Simulation summary

Sc4ZnN3 [P63/mmc], Fe substituting for Zn, 16.7% Fe
functional: r2SCAN+rVV10
density of states within about 0.4 eV of the Fermi level: 0.344 states/eV per atom
spin polarisation near the Fermi level: -24.73 %
net spin moment of the cell: 2.987 μB
largest spin moment on one atom: 2.993 μB

NbPdCu4 [F-43m], neutral interstitial B atom, supercell size: 24 atoms
functional: HSEsol
density of states within about 0.4 eV of the Fermi level: 0.334 states/eV per atom

CuAl6 [I4/mmm], Ag on the Cu site, 1-in-5 replacement
functional: SOGGA11
density of states within about 0.4 eV of the Fermi level: 0.356 states/eV per atom

V3Ni [Pm-3n], Sb substituting for Ni, 1 in 8
functional: r2SCAN+rVV10
density of states within about 0.4 eV of the Fermi level: 1.202 states/eV per atom

TaNi3 [P63/mmc], neutral Ta-on-Ni antisite, 24-atom cell
functional: DFT-r2SCAN
density of states within about 0.4 eV of the Fermi level: 0.583 states/eV per atom

W3ReS4Se4 [Pmm2]
functional: BEEF-vdW
density of states within about 0.4 eV of the Fermi level: 0.227 states/eV per atom
spin polarisation near the Fermi level: 5.65 %
largest spin moment on one atom: 0.251 μB

YScRhNi [F-43m]
functional: r2SCAN+SOC
density of states within about 0.4 eV of the Fermi level: 0.595 states/eV per atom

Au3Cu [Pm-3m]
functional: rVV10
density of states within about 0.4 eV of the Fermi level: 0.272 states/eV per atom

HfTaV2Ge2 [P4mm], Ti on the Hf site, 1-in-4 replacement
functional: r2SCAN+D3(BJ)-ATM
density of states within about 0.4 eV of the Fermi level: 0.435 states/eV per atom

NiCo2S4 [I41/amd]
functional: DFT (LDA)
density of states within about 0.4 eV of the Fermi level: 0.568 states/eV per atom

Nb3Mo3AgAl [R3], neutral Ag vacancy, supercell size: 32 atoms
functional: DFT (LDA)
density of states within about 0.4 eV of the Fermi level: 1.015 states/eV per atom

Hf2Ni12Si7 [P-3]
functional: DFT-PBEsol
density of states within about 0.4 eV of the Fermi level: 0.499 states/eV per atom

MnFe2Pt2Ni5 [P4/mmm], Cu on the Ni site (next to 4 Fe, 4 Ni and 4 Pt), 20% Cu doping
functional: vdW-DF2
density of states within about 0.4 eV of the Fermi level: 1.235 states/eV per atom
spin polarisation near the Fermi level: -12.79 %
net spin moment of the cell: 7.776 μB
largest spin moment on one atom: 2.585 μB

VRh2Ga [P4/mmm], Ru on the Rh site, 1-in-16 replacement
functional: DFT-PBEsol
density of states within about 0.4 eV of the Fermi level: 0.684 states/eV per atom

Nb2MoCN2 [P3m1], neutral N-on-C antisite, 24-atom cell
functional: r2SCAN+rVV10
density of states within about 0.4 eV of the Fermi level: 0.143 states/eV per atom

Ca2AgIn8 [P4/mmm], Si on the In site (site 2 of 3), 1-in-32 replacement
functional: r2SCAN+SOC
density of states within about 0.4 eV of the Fermi level: 0.407 states/eV per atom

MoCoGe4 [Pmc21]
functional: DFT-HSE06
density of states within about 0.4 eV of the Fermi level: 0.267 states/eV per atom

TiIr2In [I4/mmm], neutral In on the Ti site, supercell size: 32 atoms
functional: DFT-PBEsol
remark: doubtful: the average over energy may be far from the value at the Fermi level itself, and can even change the other way
density of states within about 0.4 eV of the Fermi level: 0.327 states/eV per atom

TaNbMoMn [P4mm]
functional: DFT-PBEsol
density of states within about 0.4 eV of the Fermi level: 0.669 states/eV per atom

Zr2PS2 [R-3m], Se on the S site, 1-in-14 replacement
functional: rVV10
density of states within about 0.4 eV of the Fermi level: 0.354 states/eV per atom

Sc5CSe4 [I4/m], neutral Sc interstitial, supercell size: 30 atoms
functional: BEEF-vdW
density of states within about 0.4 eV of the Fermi level: 0.500 states/eV per atom

ordered Sn0.25Ge0.75 [R-3m], neutral Ge on the Sn site, supercell size: 32 atoms
functional: DFT-PBEsol
density of states within about 0.4 eV of the Fermi level: 0.086 states/eV per atom

LaAuZn2Si [C2], Sb on the Si site, 1-in-5 replacement
functional: r2SCAN+SOC
density of states within about 0.4 eV of the Fermi level: 0.330 states/eV per atom

Sr2HfAlO6 [Fm-3m], neutral Al vacancy, 40-atom cell
functional: r2SCAN+D3(BJ)+SOC
density of states within about 0.4 eV of the Fermi level: 0.620 states/eV per atom